{"compound": "aqueous-phase Si–Cl cleavage through HF attack on a Si(SiH₃)₃–Cl cluster representing silicon after halogen etching", "system": "6 extra explicit H2O, [etchant] = 1 M, associative pathway", "method": "ωB97M-V/C-PCM//B3LYP-D4", "remark": "this method missed its lab check", "Gibbs energy of the reactant complex relative to the separated reactants (25 °C) [kJ/mol]": 34.0, "Gibbs energy of the intermediate relative to the separated reactants (adduct, 25 °C) [kJ/mol]": 10.3, "Gibbs energy of the product complex relative to the separated reactants (25 °C) [kJ/mol]": -4.9}
{"compound": "aqueous cleavage of the Si-N bond of Si(SiH3)3-NHSiH3 (a cluster model of silicon-rich nitride) by water", "system": "3 additional explicit water molecules, pure water, associative mechanism", "method": "r²SCAN-D4/SMD//B3LYP-D4", "remark": "this method missed its lab check", "Gibbs energy of the reactant complex relative to the separated reactants (25 °C) [kJ/mol]": 20.1, "Gibbs energy of the intermediate relative to the separated reactants (adduct, 25 °C) [kJ/mol]": 90.9, "Gibbs energy of the product complex relative to the separated reactants (25 °C) [kJ/mol]": -8.2}
{"compound": "aqueous HF-assisted peracetic acid oxidation of the Si-H bond of Si(GeH₃)₃-H, a cluster model for SiGe", "system": "3 more explicit waters, c(etchant) = 1 mol/L, etchant preassembled, oxidation in one step", "method": "ωB97M-V/SMD//B3LYP-D4", "remark": "this method missed its lab check", "Gibbs energy of the reactant complex relative to the separated reactants (25 °C) [kJ/mol]": 17.2, "Gibbs energy of the transition state relative to the separated reactants (Si-O forms, H-O forms, Si-H breaks, O-O breaks and 4 H transfers, 25 °C) [kJ/mol]": 139.5, "Gibbs energy of the product complex relative to the separated reactants (25 °C) [kJ/mol]": -382.7}
{"compound": "aqueous cleavage of the Si-C bond of SiF3-C≡CH (a cluster model of a low-k film, as made or after a plasma) by acid hydrolysis with H3O⁺", "system": "3 extra explicit H2O, [etchant] = 1 M, associative pathway", "method": "LC-ωPBE-D3(BJ)/SMD//B3LYP-D4", "remark": "this method missed its lab check; probably too high, as the hydronium must stay beside the bond", "Gibbs energy of the reactant complex relative to the separated reactants (25 °C) [kJ/mol]": 35.1, "Gibbs energy of the first transition state relative to the separated reactants (Si-O forms and 2 H transfers, 25 °C) [kJ/mol]": 80.4, "Gibbs energy of the intermediate relative to the separated reactants (adduct, 25 °C) [kJ/mol]": 49.1, "Gibbs energy of the second transition state relative to the separated reactants (Si-C breaks and H transfer, 25 °C) [kJ/mol]": 127.2, "Gibbs energy of the product complex relative to the separated reactants (25 °C) [kJ/mol]": -23.0}
{"compound": "H₃O⁺-promoted hydrolysis in water of the Sn-O bond in SnF₃-OSi(OH)₃, a cluster model of tin silicate", "system": "3 more waters included explicitly, 1 mol dm⁻³ etchant, proceeds by hydrolysis", "method": "r²SCAN-D4/SMD//B3LYP-D4", "remark": "this method missed its lab check; includes the metal's uptake of water; the metal may hold too few waters; forms with a further bridge, which can be much lower, were left out", "Gibbs energy of the reactant complex relative to the separated reactants (25 °C) [kJ/mol]": -93.5, "Gibbs energy of the transition state relative to the separated reactants (Sn-O breaks, 25 °C) [kJ/mol]": -42.8, "Gibbs energy of the product complex relative to the separated reactants (25 °C) [kJ/mol]": -86.8}
{"compound": "Si cluster model SiF₃-SiH₂SiH₃ undergoing Si-Si oxidation by aqueous peroxyacetic acid", "system": "extra explicit H2O: 3, etchant: 1 mol/L, reaction type: multistep oxidation", "method": "PBE0-D3(BJ)/SMD//B3LYP-D4", "remark": "this method missed its lab check", "Gibbs energy of the reactant complex relative to the separated reactants (25 °C) [kJ/mol]": 28.3, "Gibbs energy of the first transition state relative to the separated reactants (Si-O forms and H transfer, 25 °C) [kJ/mol]": 32.0, "Gibbs energy of the intermediate relative to the separated reactants (adduct, 25 °C) [kJ/mol]": 21.9, "Gibbs energy of the second transition state relative to the separated reactants (2 Si-O bonds form, Si-Si breaks and O-O breaks, 25 °C) [kJ/mol]": 34.7, "Gibbs energy of the product complex relative to the separated reactants (25 °C) [kJ/mol]": -496.6}
{"compound": "Si-Si bond oxidation by CH3CO3H with HF in aqueous solution, Si(SiH₃)₂F-SiH₃ cluster model of silicon", "system": "3 additional explicit water molecules, 1 M preassociated etchant, stepwise oxidation", "method": "LC-ωPBE-D3(BJ)/SMD//B3LYP-D4", "remark": "this method missed its lab check", "Gibbs energy of the reactant complex relative to the separated reactants (25 °C) [kJ/mol]": 18.8, "Gibbs energy of the intermediate relative to the separated reactants (adduct, 25 °C) [kJ/mol]": 41.2, "Gibbs energy of the second transition state relative to the separated reactants (Si-O forms, Si-Si breaks, O-O breaks and 3 H transfers, 25 °C) [kJ/mol]": 99.7, "Gibbs energy of the product complex relative to the separated reactants (25 °C) [kJ/mol]": -497.2}
{"compound": "H₃O⁺-mediated hydrolysis of the Ge-H bond of the Ge(SiH₃)₃-H cluster (model for SiGe) in water", "system": "with 3 extra water molecules treated explicitly, 1 mol L⁻¹ etchant, direct pathway involving no adduct", "method": "r²SCAN-D4/SMD//B3LYP-D4", "remark": "this method missed its lab check", "Gibbs energy of the reactant complex relative to the separated reactants (25 °C) [kJ/mol]": 35.4, "Gibbs energy of the transition state relative to the separated reactants (Ge-O forms, Ge-H breaks and H transfer, 25 °C) [kJ/mol]": 142.3, "Gibbs energy of the product complex relative to the separated reactants (25 °C) [kJ/mol]": 43.4}
{"compound": "oxidation of the Ge–Ge bond in the germanium cluster model Ge(GeH₃)(OH)F–GeH₃ by peracetic acid in aqueous solution", "system": "extra explicit H2O: 3, etchant: 1 mol/L, reaction type: multistep oxidation", "method": "ωB97M-V/C-PCM//B3LYP-D4", "remark": "this method missed its lab check", "Gibbs energy of the reactant complex relative to the separated reactants (25 °C) [kJ/mol]": 32.0, "Gibbs energy of the first transition state relative to the separated reactants (Ge-O forms and 3 H transfers, 25 °C) [kJ/mol]": 70.6, "Gibbs energy of the intermediate relative to the separated reactants (adduct, 25 °C) [kJ/mol]": 44.3, "Gibbs energy of the product complex relative to the separated reactants (25 °C) [kJ/mol]": -356.0}
{"compound": "Si-H bond cleavage in SiH(SiH₃)(OH)-H (Si cluster model) by aqueous HF", "system": "3 extra explicit H2O, [etchant] = 1 M, associative pathway", "method": "ωB97M-V/SMD//B3LYP-D4", "remark": "this method missed its lab check", "Gibbs energy of the reactant complex relative to the separated reactants (25 °C) [kJ/mol]": 21.9, "Gibbs energy of the intermediate relative to the separated reactants (adduct, 25 °C) [kJ/mol]": 57.0, "Gibbs energy of the second transition state relative to the separated reactants (Si-H breaks and H transfer, 25 °C) [kJ/mol]": 64.3, "Gibbs energy of the product complex relative to the separated reactants (25 °C) [kJ/mol]": -72.6}
{"compound": "F⁻-induced Ti–N scission under aqueous conditions in the TiF₃-NHTi(OH)₃ cluster model of an oxidized titanium nitride surface", "system": "3 extra explicit H2O, [etchant] = 1 M, incoming ligand coordinates to the metal first", "method": "r²SCAN-D4/SMD//B3LYP-D4", "remark": "this method missed its lab check; includes the metal's uptake of water; the metal may hold too few waters; forms with a further bridge, which can be much lower, were left out", "Gibbs energy of the reactant complex relative to the separated reactants (25 °C) [kJ/mol]": -78.0, "Gibbs energy of the first transition state relative to the separated reactants (Ti-F forms, 25 °C) [kJ/mol]": -54.3, "Gibbs energy of the intermediate relative to the separated reactants (with the bond whole and a new group other than water on the metal, 25 °C) [kJ/mol]": -104.6, "Gibbs energy of the product complex relative to the separated reactants (25 °C) [kJ/mol]": -162.3}
{"compound": "the aqueous cleavage of the Si-C bond of SiF3-CH2OH (a cluster model of a low-k film, as made or after a plasma) by OH⁻", "system": "3 further explicit waters, etchant at 1 mol/L, associative path", "method": "r²SCAN-D4/SMD//B3LYP-D4", "remark": "this method missed its lab check", "Gibbs energy of the reactant complex relative to the separated reactants (25 °C) [kJ/mol]": 0.0, "Gibbs energy of the first transition state relative to the separated reactants (Si-O forms and H transfer, 25 °C) [kJ/mol]": 10.5, "Gibbs energy of the intermediate relative to the separated reactants (adduct, 25 °C) [kJ/mol]": -72.8, "Gibbs energy of the second transition state relative to the separated reactants (Si-O forms, Si-C breaks and H transfer, 25 °C) [kJ/mol]": 52.2, "Gibbs energy of the product complex relative to the separated reactants (25 °C) [kJ/mol]": -182.0}
{"compound": "aqueous-phase reaction of HF₂⁻ with SiH₂(SiH₃)-SiH₃ (Si cluster model) that breaks the Si-Si bond", "system": "6 extra explicit H2O, [etchant] = 1 M, associative pathway", "method": "PBE0-D3(BJ)/SMD//B3LYP-D4", "remark": "this method missed its lab check", "Gibbs energy of the reactant complex relative to the separated reactants (25 °C) [kJ/mol]": 34.3, "Gibbs energy of the first transition state relative to the separated reactants (Si-F forms, 25 °C) [kJ/mol]": 78.4, "Gibbs energy of the first intermediate relative to the separated reactants (adduct, 25 °C) [kJ/mol]": 67.4, "Gibbs energy of the second intermediate relative to the separated reactants (with the bond broken and a new group on the center, 25 °C) [kJ/mol]": 114.1, "Gibbs energy of the third intermediate relative to the separated reactants (with the bond broken and a new group on the center, 25 °C) [kJ/mol]": 107.1, "Gibbs energy of the product complex relative to the separated reactants (25 °C) [kJ/mol]": -27.3}
{"compound": "Si-H bond cleavage in SiH(SiH₃)₂-H (Si cluster model) by aqueous HF", "system": "4 extra explicit H2O, [etchant] = 1 M, associative pathway", "method": "LC-ωPBE-D3(BJ)/SMD//B3LYP-D4", "remark": "this method missed its lab check", "Gibbs energy of the reactant complex relative to the separated reactants (25 °C) [kJ/mol]": 29.8, "Gibbs energy of the intermediate relative to the separated reactants (adduct, 25 °C) [kJ/mol]": 80.2, "Gibbs energy of the second transition state relative to the separated reactants (Si-H breaks and 2 H transfers, 25 °C) [kJ/mol]": 89.4, "Gibbs energy of the product complex relative to the separated reactants (25 °C) [kJ/mol]": -20.4}
{"compound": "aqueous-phase oxidation of Ge(SiH₃)(OH)F-SiH₃ (a model cluster for SiGe) with H₂O₂ at the Ge-Si bond", "system": "extra explicit H2O: 3, etchant: 1 mol/L, reaction type: multistep oxidation", "method": "r²SCAN-D4/SMD//B3LYP-D4", "remark": "this method missed its lab check", "Gibbs energy of the reactant complex relative to the separated reactants (25 °C) [kJ/mol]": 13.5, "Gibbs energy of the first intermediate relative to the separated reactants (with the bond whole, 25 °C) [kJ/mol]": 52.6, "Gibbs energy of the second intermediate relative to the separated reactants (with the bond broken and nothing in its place, 25 °C) [kJ/mol]": 27.6, "Gibbs energy of the third transition state relative to the separated reactants (Ge-O forms, O-O breaks and 3 H transfers, 25 °C) [kJ/mol]": 39.8, "Gibbs energy of the product complex relative to the separated reactants (25 °C) [kJ/mol]": -431.2}
{"compound": "OH⁻-induced Si–C bond scission in Si(OH)₃–CH₃ (low-k OSG cluster model) in aqueous solution", "system": "cluster-continuum, 1 added explicit waters, etchant at 1 M, addition–elimination via an adduct", "method": "ωB97M-V/C-PCM//B3LYP-D4", "remark": "this method missed its lab check; with so few waters the separated reactants lie too high, so the etchant seems too reactive", "Gibbs energy of the reactant complex relative to the separated reactants (25 °C) [kJ/mol]": -26.2, "Gibbs energy of the first transition state relative to the separated reactants (Si-O forms and H transfer, 25 °C) [kJ/mol]": 17.3, "Gibbs energy of the intermediate relative to the separated reactants (adduct, 25 °C) [kJ/mol]": -0.9, "Gibbs energy of the second transition state relative to the separated reactants (Si-C breaks and 2 H transfers, 25 °C) [kJ/mol]": 80.4, "Gibbs energy of the product complex relative to the separated reactants (25 °C) [kJ/mol]": -120.1}